Calculated properties

Task: estimate the derived from HSE06, and from the study of doping limits (r2SCAN+rVV10, against HSE06's band edges) result for K2Sn2O3 [I2_13, No. 199].
Answer: energy span from the hole-doping limit to the electron-doping limit 2.82 eV